Computed values

rhombohedral NaPrTe2 in R-3m by r²SCAN+rVV10 → E_f -1.58 eV per atom
rhombohedral KCd2Zn2P3 in R-3m by r²SCAN → E_f -0.36 eV per atom
hexagonal BaTa4O11 in P6_322 by r²SCAN → E_f -3.19 eV per atom
HfGeTe in P4/nmm by GGA-PBEsol → E_f -0.74 eV per atom
monoclinic Cd(C6H4N5)2·2H2O in P2_1/c by r²SCAN+rVV10 → E_f -0.10 eV per atom
N2S4O2 in P-1 by r²SCAN+rVV10 → E_f -0.11 eV per atom
rhombohedral NaBO2 in R-3c by r²SCAN → E_f -2.44 eV per atom; vs experiment: formation enthalpy -977 kJ/mol, or -2.531 eV/atom (298 K)
monoclinic Ca4BiO(BO3)3 in Cm by r²SCAN+rVV10 → E_f -2.90 eV per atom
ErTaO4 in C2/c by r²SCAN → E_f -3.59 eV per atom
Ni3CrTe4 in P-43m by r²SCAN → E_f -0.17 eV per atom
pyrochlore Lu2V2O7 in Fd-3m by r²SCAN → E_f -3.21 eV per atom
monoclinic Ga7Al24RuN32 in Cm by r²SCAN → E_f -1.30 eV per atom